Simulation summary

Compound & System & Method & Remark & Lowest segregation energy E$_{seg}$,min with respect to the most stable solute site in bulk W (negative if bound) [eV] \\
\hline
B at the Σ19 (116)[1-10] symmetric tilt grain boundary in bcc W & 1.62 solute atoms per nm² & RPBE & the same calculation in r2SCAN missed its lab check & -3.70 \\